Calculations on the gas-phase dissociative ionization e⁻ + Rh(C5Me5)(CO) → Rh(C5Me5)⁺ + CO + 2 e⁻ with B2GP-PLYP-D3(BJ)//ωB97X-D3(BJ) (remark: not checked against measurements; a ground state's spin is unsure) yield a thermodynamic threshold energy at 0 K of 7.96 eV.
Calculations on the gas-phase dissociative electron attachment e⁻ + InEtCl2 → InEtCl⁻ + Cl with CCSD(T)//ωB97X-D3(BJ) (remark: not checked against measurements) yield a thermodynamic threshold energy at 0 K of 1.80 eV.
With B2GP-PLYP-D3(BJ)//ωB97X-D3(BJ), we obtain for the FeH(CO)4 + H⁻ channel of DEA to gaseous FeH2(CO)4 (remark: not checked against measurements) a thermodynamic threshold energy at 0 K of 2.17 eV.
Calculations on the gas-phase dissociative ionization e⁻ + SiCl2(NMe3) → SiCl(NMe3)⁺ + Cl + 2 e⁻ with PBE0-D3(BJ)//ωB97X-D3(BJ) (remark: not checked against measurements) yield a thermodynamic threshold energy at 0 K of 10.30 eV.
With CCSD(T)//ωB97X-D3(BJ), we obtain for the gas-phase dissociative ionization e⁻ + Al(SiH3)3 → Al(SiH3)2 + SiH3⁺ + 2 e⁻ (remark: not checked against measurements) a thermodynamic threshold energy at 0 K of 10.97 eV.
With B2GP-PLYP-D3(BJ)//ωB97X-D3(BJ), we obtain for the gas-phase ion-pair formation e⁻ + C5Me5 → C9H12⁺ (SMILES CC1=C(C)C(C)=C(C)[C]1) + CH3⁻ + e⁻ (parent molecule: pentamethylcyclopentadienyl radical) (remark: not checked against measurements; a ground state's spin is unsure) a thermodynamic threshold energy at 0 K of 11.54 eV.
Calculations on the gas-phase dissociative electron attachment e⁻ + 1-C4H8 → allyl + CH3⁻ (parent molecule: 1-butene, allyl: allyl radical) with ωB97M-V//ωB97X-D3(BJ) (remark: not checked against measurements) yield a thermodynamic threshold energy at 0 K of 3.13 eV.
Calculations on the gas-phase dissociative ionization e⁻ + GaCl3(py) → GaCl3 + pyridine⁺ + 2 e⁻ (py: pyridine) with ωB97M-V//ωB97X-D3(BJ) (remark: not checked against measurements) yield a thermodynamic threshold energy at 0 K of 10.60 eV.
Calculations on the gas-phase dissociative electron attachment e⁻ + InMe2(OMe) → InMe(OMe) + CH3⁻ with ωB97M-V//ωB97X-D3(BJ) (remark: not checked against measurements) yield a thermodynamic threshold energy at 0 K of 2.62 eV.
Calculations on dissociative electron capture by gaseous GeH2F2 to give GeHF2⁻ and atomic hydrogen with ωB97M-V//ωB97X-D3(BJ) (remark: not checked against measurements) yield a thermodynamic threshold energy at 0 K of 0.83 eV.
Calculations on the gas-phase DI channel e⁻ + TaOCl2 → 2e⁻ + TaCl2⁺ + O with ωB97M-V//ωB97X-D3(BJ) (remark: not checked against measurements) yield a thermodynamic threshold energy at 0 K of 15.76 eV.
With r²SCAN-D4//ωB97X-D3(BJ), we obtain for the gas-phase dissociative ionization e⁻ + GeH2(py) → GeH2⁺ (as loosely held pieces) + pyridine + 2 e⁻ (py: pyridine) (remark: not checked against measurements) a thermodynamic threshold energy at 0 K of 10.08 eV.
Calculations on the gas-phase dissociative electron attachment e⁻ + Ru(EtCp)Et(CO)2 → Ru(EtCp)Et(CO)⁻ (rearranged) + CO with r²SCAN-D4//ωB97X-D3(BJ) (remark: not checked against measurements) yield a thermodynamic threshold energy at 0 K of 1.00 eV.
With B2GP-PLYP-D3(BJ)//ωB97X-D3(BJ), we obtain for the gas-phase dissociative ionization e⁻ + MoO2(NMe2) → MoO2 + NMe2⁺ + 2 e⁻ (remark: not checked against measurements; a ground state's spin is unsure; the ion is taken intact, though it has a lower isomer) a thermodynamic threshold energy at 0 K of 12.82 eV.
Calculations on the gas-phase ion-pair formation e⁻ + BH2 → BH⁺ + H⁻ + e⁻ with r²SCAN-D4//ωB97X-D3(BJ) (remark: not checked against measurements) yield a thermodynamic threshold energy at 0 K of 12.61 eV.
Calculations on the gas-phase dissociative electron attachment e⁻ + SiMe → Si⁻ + CH3 with PBE0-D3(BJ)//ωB97X-D3(BJ) (remark: not checked against measurements) yield a thermodynamic threshold energy at 0 K of 1.52 eV.
Calculations on gas-phase dissociative attachment (e + In(SH)3 → SH⁻ + In(SH)2) with PBE0-D3(BJ)//ωB97X-D3(BJ) (remark: not checked against measurements) yield a thermodynamic threshold energy at 0 K of 0.81 eV.
With PBE0-D3(BJ)//ωB97X-D3(BJ), we obtain for the gas-phase dissociative ionization e⁻ + CClBr3 → CClBr2 + Br⁺ + 2 e⁻ a thermodynamic threshold energy at 0 K of 13.90 eV.
Calculations on the gas-phase ion-pair formation e⁻ + SiH2(iBu) → SiH(iBu)⁺ + H⁻ + e⁻ with CCSD(T)//ωB97X-D3(BJ) (remark: not checked against measurements) yield a thermodynamic threshold energy at 0 K of 10.03 eV.
With CCSD(T)//ωB97X-D3(BJ), we obtain for the gas-phase dissociative ionization e⁻ + GeMe2(NH2)2 → GeMe(NH2)2 + CH3⁺ + 2 e⁻ (remark: not checked against measurements) a thermodynamic threshold energy at 0 K of 13.20 eV.
With B2GP-PLYP-D3(BJ)//ωB97X-D3(BJ), we obtain for the IrCl3 + Cl⁻ channel of DEA to gaseous IrCl4 (remark: not checked against measurements) a thermodynamic threshold energy at 0 K of -1.25 eV.
With B2GP-PLYP-D3(BJ)//ωB97X-D3(BJ), we obtain for the gas-phase dissociative electron attachment e⁻ + AlH(NMe2) → AlH + NMe2⁻ (remark: not checked against measurements) a thermodynamic threshold energy at 0 K of 2.09 eV.
With PBE0-D3(BJ)//ωB97X-D3(BJ), we obtain for the electron-induced loss of a singly charged iodine cation from gas-phase ZrI3 leaving neutral ZrI2 and 2 free electrons (remark: not checked against measurements; includes a large, rough spin-orbit shift) a thermodynamic threshold energy at 0 K of 14.08 eV.
Calculations on the gas-phase dissociative electron attachment e⁻ + TiCp2Me2 → TiCpMe2⁻ + Cp with r²SCAN-D4//ωB97X-D3(BJ) (remark: not checked against measurements) yield a thermodynamic threshold energy at 0 K of 2.60 eV.
With ωB97M-V//ωB97X-D3(BJ), we obtain for the process SeO2Br2(g) + e⁻ → SeO2Br⁺(g, rearranged) + Br(g) + 2e⁻ (remark: not checked against measurements) a thermodynamic threshold energy at 0 K of 10.29 eV.
Calculations on the formation of the GaCl(NH2)⁺/NH2⁻ ion pair in electron collisions with free GaCl(NH2)2 molecules with B2GP-PLYP-D3(BJ)//ωB97X-D3(BJ) (remark: not checked against measurements) yield a thermodynamic threshold energy at 0 K of 10.54 eV.
Calculations on the electron-induced loss of a singly charged chlorine cation from gas-phase PbCl3 leaving neutral PbCl2 and 2 free electrons with ωB97M-V//ωB97X-D3(BJ) (remark: not checked against measurements) yield a thermodynamic threshold energy at 0 K of 14.06 eV.
Calculations on the gas-phase dissociative electron attachment e⁻ + Zr(CH2SiMe3)Cl3 → Zr(CH2SiMe3)Cl2 + Cl⁻ with PBE0-D3(BJ)//ωB97X-D3(BJ) (remark: not checked against measurements) yield a thermodynamic threshold energy at 0 K of 1.56 eV.
With CCSD(T)//ωB97X-D3(BJ), we obtain for the gas-phase dissociative electron attachment e⁻ + Si(NHSiMe3) → Si + NHSiMe3⁻ (remark: not checked against measurements) a thermodynamic threshold energy at 0 K of 2.71 eV.
Calculations on the gas-phase dissociative electron attachment e⁻ + ZrEtCl2 → ZrEtCl⁻ + Cl with PBE0-D3(BJ)//ωB97X-D3(BJ) (remark: not checked against measurements) yield a thermodynamic threshold energy at 0 K of 4.63 eV.
With r²SCAN-D4//ωB97X-D3(BJ), we obtain for the gas-phase dissociative ionization e⁻ + Fe(acac) → Fe + acac⁺ (rearranged) + 2 e⁻ (acac: acetylacetonato) (remark: not checked against measurements; a ground state's spin is unsure) a thermodynamic threshold energy at 0 K of 12.22 eV.
With PBE0-D3(BJ)//ωB97X-D3(BJ), we obtain for the gas-phase dissociative ionization e⁻ + SnH3(SMe) → SnH3 + SMe⁺ + 2 e⁻ (remark: not checked against measurements) a thermodynamic threshold energy at 0 K of 11.96 eV.